{"formula": "CaF2", "sg": "P42/mnm", "case": "+3.6% biaxial strain in the (001) plane, other dimensions held", "xc": "r²SCAN", "E_strained − E_unstrained [meV atom⁻¹]": 14.90, "mean biaxial stress (tension positive) [GPa]": 4.567}